Computed values

Crystal; Space group; Method; K0 [GPa]
Ca2RhPt3Si4; P-4m2; r²SCAN; 145
YScS2; R3m; r²SCAN; 99
ZrTiRh6; P63/mmc; r²SCAN; 238
Ta₄C₃; R3m; r²SCAN; 299
ordered Sr₁.₅Ca₀.₅Mg; P4/mmm; r²SCAN; 18
GaZn₂RuSr; P4/mmm; r²SCAN; 77
argyrodite-type Ag₇AsS₆; -; r²SCAN; 49
Zn₂Pd₂Ba₃; Immm; r²SCAN; 28